Calculated properties

We ran HSE12 on AlAuV in P63/mmc, no. 194 (remark: not the ground state) and found that its DOS within ~0.2 eV of E_F is 0.222 states/eV per atom, its spin polarisation near the Fermi level is 10.69 %, its polycrystalline shear modulus in the Voigt-Reuss-Hill approximation is 64.73 GPa, its Young's modulus E in the Hill approximation is 165.2 GPa, its stiffness matrix element C11 is 265.0 GPa and its stiffness matrix element C12 is 100.4 GPa.

We ran HSE on TiW2Si2C5 in R3m, no. 160 and found that its calculated bandgap energy is 0.00 eV.

When LiCsSe in P4/nmm, no. 129 is calculated with GGA-PBEsol, the Debye characteristic temperature from elastic data is 188.1 K.

When AgBa2Sb in R3m, no. 160 is calculated with WC, the conduction-band effective mass is 0.33 m_0.

When PdIr2Cr3Zr6 in Cmmm, no. 65 is calculated with GGA-PBEsol, the E_f is -0.34 eV atom⁻¹.

We ran GGA-PBEsol on AlK2F5 in P4/mmm, no. 123 and found that its calculated bandgap energy is 6.58 eV.

When ordered In0.25Ga0.75P0.75Sb0.25 in Pm, no. 6 is calculated with r²SCAN (remark: doubtful: the gap is so narrow that the bands may be inverted), the conduction-band effective mass is 0.08 m_0.

We ran PET-OMat-S (machine-learned potential) on MgHgZnCdTe4 in Cm and found that its average volume per atom is 34.3 Å3/atom.

We ran LAK on Ga3BN2P2 in P-4m2 and found that its calculated bandgap energy is 0.79 eV.

When HfLi2Rb2Se4 in C222, no. 21 is calculated with DFT-LDA, the calculated bandgap energy is 2.34 eV.

We ran PET-OMAD-S (machine-learned potential) on PtCa2H4 in I4/mmm, no. 139 and found that its bulk modulus K is 56 GPa.

We ran HSE on zinc-blende GaAs (under +6.75% shear between [001] and [110]) and found that its calculated minimum direct energy gap is 0.932 eV, its E_strained − E_unstrained is 19.42 meV/atom and its σ_shear is 4.010 GPa. When unstrained GaAs (F-43m) is measured, the band gap is 1.43 eV (bulk).